{"compound": "Si–Ge bond cleavage in SiH2(GeH3)-GeH3 (a cluster model of SiGe) by F⁻ in aqueous solution", "system": "3 further explicit waters, etchant at 1 mol/L, associative path", "method": "PBE0-D3(BJ)/SMD//B3LYP-D4", "remark": "this method missed its lab check", "relative Gibbs energy of the post-reaction complex (25 °C, separated reactants as zero) [kJ mol⁻¹]": 6.7}